Computed values

Calculations on cubic SrTiO3 (Pm-3m) with Y on 3.7% of the Sr sites (6.2×10²⁰ cm⁻³) (periodic array of neutral dopants, at the undoped r2SCAN lattice, no spin-orbit coupling) with LAK on r2SCAN geometries (remark: the same calculation in HSE06 missed its lab check; forms that distort the whole host were lower) yield a computed ΔEg (undoped host, same electron density, jellium background) of 0.053 eV, an optical effective mass m*_opt of the dopant-free host with as many extra electrons and a uniform neutralizing background of 0.750 m_0 and an unscreened plasma energy ħω_p of the undoped host at the same electron density in jellium of 1.07 eV.
Calculations on GaAlAs2 (P-4m2) at a substitutional Mg doping level of 1.4×10²¹/cm³ (12.5% of Al positions) (ordered alloy, periodic array of neutral dopants, at the undoped r2SCAN lattice, no spin-orbit coupling) with HSE06 on r2SCAN geometries (remark: this method missed its lab check) yield a computed band gap change of the undoped host at the same hole concentration in a jellium background of -0.009 eV, an increase in the optical gap ΔEg,opt (undoped host, equal hole density in jellium) of 0.376 eV, an optical effective mass of the undoped host with the same number of holes in a jellium background of 0.494 m_0 and an unscreened intraband plasma energy ħω_p of the undoped host cell charged with an equal number of holes in jellium of 1.95 eV.
Calculations on Si-doped BAs (F-43m, 3.12% of B sites substituted, 1.1×10²¹ cm⁻³) (periodic array of neutral dopants, at the undoped r2SCAN lattice, no spin-orbit coupling) with HSE06 on r2SCAN geometries (remark: this method missed its lab check) yield a computed ΔEg (undoped host, same electron density, jellium background) of -0.030 eV, an optical effective mass m*_opt of the dopant-free host with as many extra electrons and a uniform neutralizing background of 0.366 m_0 and an unscreened plasma energy ħω_p of the undoped host at the same electron density in jellium of 2.07 eV.
Calculations on ZnO (P63mc) with B on 1.39% of the Zn sites (5.9×10²⁰ cm⁻³) (periodic array of neutral dopants, at the undoped r2SCAN lattice, no spin-orbit coupling) with LAK on r2SCAN geometries (remark: the same calculation in HSE06 missed its lab check) yield a computed ΔEg (undoped host, same electron density, jellium background) of -0.004 eV, an optical gap widening in a charged cell of the undoped host with as many extra electrons and a uniform positive background of 0.920 eV, an optical effective mass m*_opt of the dopant-free host with as many extra electrons and a uniform neutralizing background of 0.398 m_0 and an unscreened plasma energy ħω_p of the undoped host at the same electron density in jellium of 1.43 eV.
Calculations on 2H-MoS2 (P63/mmc) with Re on 4.17% of the Mo sites (7.7×10²⁰ cm⁻³) (bulk layered crystal, periodic array of neutral dopants, at the undoped r2SCAN+rVV10 lattice, no spin-orbit coupling) with HSE06 on r2SCAN+rVV10 geometries (remark: this method missed its lab check) yield a computed ΔEg (undoped host, same electron density, jellium background) of -0.004 eV.
With HSE06 on r2SCAN geometries, we obtain for F-43m 3C-SiC with 1.56% Se occupancy of the C site (7.6×10²⁰ cm⁻³) (periodic array of neutral dopants, at the undoped r2SCAN lattice, no spin-orbit coupling) (remark: this method missed its lab check) a computed ΔEg (undoped host, same electron density, jellium background) of -0.058 eV, an optical effective mass m*_opt of the dopant-free host with as many extra electrons and a uniform neutralizing background of 0.357 m_0 and an unscreened plasma energy ħω_p of the undoped host at the same electron density in jellium of 2.41 eV.
With r2SCAN on r2SCAN+rVV10 geometries, we obtain for MoSe2 (2H polytype, P63/mmc) containing 5.0×10²⁰ Cl atoms per cm³ on 1.56% of its Se lattice sites (bulk layered crystal, periodic array of neutral dopants, at the undoped r2SCAN+rVV10 lattice, site symmetry 3m, no spin-orbit coupling) (remark: the same calculation in HSE06 missed its lab check; another form is close in energy, and other methods may prefer it) a computed ΔEg (undoped host, same electron density, jellium background) of -0.002 eV.